Formula & Case & Theory & Remark & Result \\
\hline
solid Ga(C7H13N2)(Me)2 (C7H13N2 has SMILES CN=C(C)C=C(C)[N-]C) & molecular crystal, space group Pmmn, 2 formula units per primitive cell, hypothetical packing copied from the Al analogue & rev-vdW-DF2 & - & mass density 1.377 g/cc; shortest cell axis length 7.384 Å; intermediate lattice parameter 7.984 Å; longest lattice parameter 9.201 Å; lowest optical phonon frequency ω_opt(Γ) 10 1/cm \\
(La, Ta) co-doped monoclinic ZrO2 (P21/c) with 6.25% La and 6.25% Ta on the cation sites & clamped to the polar phase's (001) plane at 0% biaxial strain, in its own lowest orientation, one quasi-random Zr28La2Ta2O64 cell & r2SCAN+rVV10 & - & density ρ 6.204 g/cc; effective polar phonon wavenumber 333 1/cm \\
w-AlN with 6.25% O on the anion sublattice and 2.08% compensating vacancies on the cation sublattice & (0001) film at +1% biaxial strain, Al47N45O3 cell & r2SCAN+rVV10 & - & density ρ 3.208 g/cc; effective polar phonon frequency perpendicular to c 663 1/cm; effective polar phonon frequency along the c axis 586 1/cm \\
Ca-Hf co-doped wurtzite GaN with 12.5% Ca and 12.5% Hf on the cation sites & stress-free, one quasi-random Ga36Ca6Hf6N48 cell & r2SCAN+rVV10 & - & density ρ 6.246 g/cc; effective polar phonon frequency perpendicular to c 506 1/cm; effective polar phonon frequency along the c axis 459 1/cm \\
wurtzite GaN with Gd on 16.7% of the cation sites & (0001) film at +1% biaxial strain, one quasi-random Ga40Gd8N48 cell & r2SCAN+rVV10 & - & density ρ 6.534 g/cc; effective polar phonon frequency perpendicular to c 499 1/cm; effective polar phonon frequency along the c axis 448 1/cm \\
tetragonal (P42/nmc) ZrO2 with Tm on 18.8% of the cation sites and compensating vacancies on 4.69% of the O sites & stress-free, one quasi-random Zr26Tm6O61 cell & r2SCAN+rVV10 & nearer to cubic than to tetragonal & density ρ 6.692 g/cc; effective polar phonon wavenumber 249 1/cm \\
solid Mg(thd)2(tmeda) & molecular crystal, space group P21/c, 4 formula units per primitive cell, an ordered model of a disordered crystal & rev-vdW-DF2 & - & mass density 1.063 g/cc; cell edge length parallel to the unique axis 19.043 Å \\
Hf0.5Zr0.5O2:Si (6.25 cat%) in the monoclinic P21/c phase & clamped to the polar phase's (111) plane at +1% biaxial strain, in its own lowest orientation, one quasi-random Hf15Zr15Si2O64 cell & r2SCAN+rVV10 & the monoclinic phase is strongly distorted & density ρ 7.559 g/cc; effective polar phonon wavenumber 275 1/cm \\
polar orthorhombic (Pca21) ZrO2 with Gd on 12.5% of the cation sites and compensating vacancies on 3.12% of the O sites & (111) film at +2% biaxial strain, one quasi-random Zr28Gd4O62 cell & r2SCAN+rVV10 & the polar phase is strongly distorted; a more distorted form of the stress-free polar phase is lower & density ρ 6.077 g/cc; effective polar phonon wavenumber 233 1/cm \\
titanium-doped ZrO2 in the polar Pca2_1 phase, Ti on 12.5% of cation sites & (111) film at 0% biaxial strain, one quasi-random Zr28Ti4O64 cell & r2SCAN+rVV10 & - & density ρ 5.870 g/cc; effective polar phonon wavenumber 280 1/cm \\
Si2I6(s) & molecular crystal, space group R-3, 1 formula unit per primitive cell & rev-vdW-DF2 & - & mass density 4.144 g/cc; lattice constant a 7.172 Å; lattice constant c 22.063 Å; lowest optical phonon frequency ω_opt(Γ) 28 1/cm \\
wurtzite AlN with Mg on 8.33% of the cation sites and Zr on 8.33% of the cation sites & (0001) film at -3% biaxial strain, one quasi-random Al40Mg4Zr4N48 cell & r2SCAN+rVV10 & - & density ρ 3.650 g/cc; effective polar phonon frequency perpendicular to c 670 1/cm; effective polar phonon frequency along the c axis 588 1/cm \\
polar orthorhombic (Pca21) HfO2 with Ga on 12.5% of the cation sites and Nb on 12.5% of the cation sites & stress-free, one quasi-random Hf24Ga4Nb4O64 cell & r2SCAN+rVV10 & - & density ρ 9.463 g/cc; effective polar phonon wavenumber 289 1/cm \\
Ca-Ti co-doped wurtzite AlN with 16.7% Ca and 16.7% Ti on the cation sites & (0001) film at +3% biaxial strain, one quasi-random Al32Ca8Ti8N48 cell & r2SCAN+rVV10 & - & density ρ 3.229 g/cc; effective polar phonon frequency perpendicular to c 540 1/cm; effective polar phonon frequency along the c axis 483 1/cm \\
tetragonal (P42/nmc) Hf0.5Zr0.5O2 with Sr on 3.12% of the cation sites and compensating vacancies on 1.56% of the O sites & clamped to the polar phase's (111) plane at 0% biaxial strain, in its own lowest orientation, one quasi-random Zr16Hf15SrO63 cell & r2SCAN+rVV10 & - & density ρ 8.093 g/cc; effective polar phonon wavenumber 182 1/cm \\
silicon-rich hydrogenated amorphous silicon nitride (SiN:H) with 13% H (modelled as Si52N56H16) & over 5 cells of 124 atoms & r2SCAN+rVV10 & the glass is a bond-switching model & density 2.62 g/cm³ \\
wurtzite AlN with Sc on 25% of the cation sites & (0001) film at -2% biaxial strain, one quasi-random Al36Sc12N48 cell & r2SCAN+rVV10 & - & density ρ 3.437 g/cc; effective polar phonon frequency perpendicular to c 649 1/cm; effective polar phonon frequency along the c axis 559 1/cm \\
polar orthorhombic (Pca21) HfO2 with Al on 6.25% of the cation sites and Ta on 6.25% of the cation sites & stress-free, one quasi-random Hf28Al2Ta2O64 cell & r2SCAN+rVV10 & - & density ρ 10.214 g/cc; effective polar phonon wavenumber 306 1/cm \\
Pd78Cu6Si16 in the amorphous state & without spin & RPBE on rescaled r2SCAN cells & not checked against measurements; a learned potential made the glass & density (ρ) 9.82 g/cc \\
Pr-doped monoclinic HfO2 (P21/c) with Pr on 12.5% of cation sites and charge-compensating vacancies on 3.12% of O sites & stress-free, one quasi-random Hf28Pr4O62 cell & r2SCAN+rVV10 & - & density ρ 9.585 g/cc; effective polar phonon wavenumber 325 1/cm \\
solid Al3(C4H9O)3Cl6 (C4H9O has SMILES CCCC[O-]) & molecular crystal, space group P-1, 4 formula units per primitive cell, an ordered model of a disordered crystal & rev-vdW-DF2 & - & mass density 1.458 g/cc \\
solid Mo(iPr-amd)(C5Me5)(CO)2 & molecular crystal, space group Pnma, 4 formula units per primitive cell & rev-vdW-DF2 & - & mass density 1.390 g/cc; shortest cell axis length 8.892 Å; intermediate lattice parameter 14.030 Å; longest lattice parameter 16.409 Å \\
AlN (wurtzite), B content 8.33% of cation sites & (0001) film at +3% biaxial strain, one quasi-random Al44B4N48 cell & r2SCAN+rVV10 & - & density ρ 3.175 g/cc; effective polar phonon frequency perpendicular to c 606 1/cm; effective polar phonon frequency along the c axis 589 1/cm \\
cerium-doped HfO2 in the polar Pca2_1 phase, Ce on 6.25% of cation sites & (111) film at -3% biaxial strain, one quasi-random Hf30Ce2O64 cell & r2SCAN+rVV10 & - & density ρ 10.634 g/cc; effective polar phonon wavenumber 318 1/cm \\